formula; space group; method; remark; formation energy [eV/atom]; measured
Hf4AuC2P; #187; DFT-r2SCAN; -; -1.0; -
Pt-Cu-Al compound PtCuAl; #216; optB88-vdW; doubtful: it includes the strain energy of another functional's geometry; -0.5; -
TiCoGeSi; #31; WC; doubtful: it includes the strain energy of another functional's geometry; -0.5; -
V2WSi6 (vanadium tungsten silicide); #21; OFR2; doubtful: it includes the strain energy of another functional's geometry; -0.4; -
Y3MnAl3Si2 (yttrium manganese aluminum silicide); #189; DFT-HSE06; "not the ground state; doubtful: it includes the strain energy of another functional's geometry"; -0.6; -
Sc8AsP3Se4; #166; DFT-r2SCAN; -; -1.8; -
YScGa2O6 (yttrium scandium gallium oxide); #147; DFT-r2SCAN; -; -3.0; -
NiTe; I4/m; optB88-vdW; doubtful: it includes the strain energy of another functional's geometry; 0.0; NiTe (NiAs type, P63/mmc): formation enthalpy = -37.6 kJ/mol (298 K)